First-principles data

When monoclinic NaRbSiO3 [P21, no. 4] is calculated with a learned potential, harmonic, on a structure that the potential relaxed and DFT didn't, the frequency of the softest zone-centre optic mode with a machine-learning interatomic potential (negative when imaginary) is 45 1/cm, the maximum phonon frequency at Γ from a machine-learned interatomic potential (no NAC) is 1051 1/cm, the lowest phonon frequency at cell-doubling wavevectors from a machine-learning potential (negative if imaginary) is 33 1/cm, the most negative phonon frequency (MLIP, 0 if no imaginary modes) is 0 1/cm, the upper limit of the phonon spectrum predicted by an ML potential is 1113 1/cm and the average vibrational frequency calculated with a machine-learned force field is 379 1/cm.

We ran PET-MAD, harmonic, on a structure that the potential relaxed and DFT didn't on tetragonal Pd6Y2B [P4/mmm, no. 123] and found that its frequency of the softest zone-centre optic mode with a machine-learning interatomic potential (negative when imaginary) is 23 1/cm, its maximum phonon frequency at Γ from a machine-learned interatomic potential (no NAC) is 504 1/cm, its lowest phonon frequency at cell-doubling wavevectors from a machine-learning potential (negative if imaginary) is 24 1/cm, its most negative phonon frequency (MLIP, 0 if no imaginary modes) is 0 1/cm, its upper limit of the phonon spectrum predicted by an ML potential is 602 1/cm and its average vibrational frequency calculated with a machine-learned force field is 160 1/cm.

When Ba2SeCl2 [P-3m1] is calculated with PET-MAD, harmonic (on a structure that the potential relaxed and DFT didn't), the frequency of the softest zone-centre optic mode with a machine-learning interatomic potential (negative when imaginary) is 61 1/cm, the maximum phonon frequency at Γ from a machine-learned interatomic potential (no NAC) is 172 1/cm, the lowest phonon frequency at cell-doubling wavevectors from a machine-learning potential (negative if imaginary) is 37 1/cm, the most negative phonon frequency (MLIP, 0 if no imaginary modes) is 0 1/cm, the upper limit of the phonon spectrum predicted by an ML potential is 198 1/cm and the average vibrational frequency calculated with a machine-learned force field is 111 1/cm.

When PbCl2 [P-62m] is calculated with PET-MAD, harmonic (on a structure that the potential relaxed and DFT didn't), the frequency of the softest zone-centre optic mode with a machine-learning interatomic potential (negative when imaginary) is -43 1/cm, the maximum phonon frequency at Γ from a machine-learned interatomic potential (no NAC) is 243 1/cm, the lowest phonon frequency at cell-doubling wavevectors from a machine-learning potential (negative if imaginary) is -51 1/cm, the most negative phonon frequency (MLIP, 0 if no imaginary modes) is -51 1/cm and the upper limit of the phonon spectrum predicted by an ML potential is 243 1/cm.